With r2SCAN on HSE06 geometries, we obtain for an yttrium-on-hafnium substitution in HfSiO$_{4}$ in I4$_{1}$/amd (charge 0, spin 1/2, about C1 symmetry, nucleus: Hf with 8 O at 2.04 to 2.29 Å, 2.11 Å from the atom with the most spin) (remark: the defect's images may have set the spin's place; the isotropic part lacks core polarization) an A$_{iso}$(¹⁷⁷Hf) of -15.7 MHz and a ¹⁷⁷Hf anisotropic hyperfine parameter b (A∥ = a + 2b) of -0.59 MHz. Calculations on Sn on Hf's site next to interstitial Cu in monoclinic HfO2 in P21/c (charge 0, spin 1/2, about C1 symmetry, nucleus: Hf with 7 O at 2.02 to 2.26 Å, 3.91 Å from the atom with the most spin) with r2SCAN on HSE06 geometries (remark: hardly checked against measurements for such a metal; this charge is never the stable one; the isotropic part lacks core polarization) yield an A$_{iso}$(¹⁷⁷Hf) of 5.83 MHz and a ¹⁷⁷Hf anisotropic hyperfine parameter b (A∥ = a + 2b) of 0.78 MHz. Calculations on a lanthanum-on-hafnium substitution paired with an oxygen vacancy defect in ZrHfO$_{4}$ in Pc (polar orthorhombic phase, Hf and Zr in alternate (001) planes, charge -2, spin 1/2, on the O site with 2 Hf and 1 Zr at a mean 2.11 Å, about C1 symmetry, nucleus: Hf with 6 O at 2.06 to 2.27 Å, 3.36 Å from the atom with the most spin) with PBEsol on HSE06 geometries (remark: hardly checked against measurements for such a metal; the isotropic part lacks core polarization) yield an A$_{iso}$(¹⁷⁷Hf) of -14.2 MHz and a ¹⁷⁷Hf anisotropic hyperfine parameter b (A∥ = a + 2b) of 2.11 MHz.